Computed values

Crystal, Space group, System, Theory, Thermoelectric power at 900 K and a carrier density of 1e+18 cm⁻³ [μV/K], Thermoelectric power at 900 K and a carrier density of 1e+19 cm⁻³ [μV/K], Thermoelectric power at 900 K and a carrier density of 1e+20 cm⁻³ [μV/K], Thermoelectric power at 900 K and a carrier density of 1e+21 cm⁻³ [μV/K]
ZrTi₂O₆, "Cm, No. 8", p-type conduction, r2SCAN + SOC, 880, 682, 484, 286